Simulation summary

compound & space group & case & theory & remark & result \\
\hline
HfZrO4 & Pc & Al on Zr's site next to N on O's site, an ordered alloy, in its lowest form at each charge & hybrid DFT (HSE06) & not checked against measurements & relaxation volume ΔV$_{rel}$ of the +3 charge state, Fermi energy at the valence band edge 2.2 Å^3; relaxation volume of the defect with charge +3, electron chemical potential at the CBM 7.4 Å^3 \\
amorphous InGaZnO4 of low density (5.53 g/cm³) & - & In atom (neighbours O at 2.11, 2.12, 2.17, 2.21 and 2.31 Å; H at 1.91 Å; nearest metal Ga at 3.27 Å; 1.92 Å from the defect) at interstitial H (charge -1; as H on metal; nearest metals In at 1.9 Å, In at 2.0 Å, Zn at 2.2 Å, Ga at 3.2 Å and Zn at 3.3 Å) & LAK ΔSCF on r²SCAN geometries & not checked against measurements; a learned potential made the glass; usually not the lowest form at this charge; without the cell's charged background, about 0.2 eV higher per unit of positive charge & ΔE$_{B}$(In 3d) with respect to the pristine-film In average -0.36 eV \\
gas-phase dissociative electron attachment e⁻ + Ir(allyl) → Ir⁻ + allyl & - & - & ωB97M-V//ωB97X-D3(BJ) & not checked against measurements; includes a large, rough spin-orbit shift & thermochemical threshold at 0 K 1.52 eV \\
ZnO (zinc(II) oxide) & - & fluorine substituting for oxygen, 1E20 defects/cc, defect charge +1, free-carrier scattering off & r²SCAN + T-matrix and Boltzmann transport & this method missed its lab check on dopants that give free carriers & ⟨τ$_{ph}$-def⁻¹⟩ at 1.5 THz (mass difference only) 0.0017 ns⁻¹; ⟨τ$_{ph}$-def⁻¹⟩ at 2 THz (mass difference only) 0.0053 ns⁻¹; ⟨τ$_{ph}$-def⁻¹⟩ at 3 THz (mass difference only) 0.043 ns⁻¹; ⟨τ$_{ph}$-def⁻¹⟩ at 4 THz (mass difference only) 0.037 ns⁻¹ \\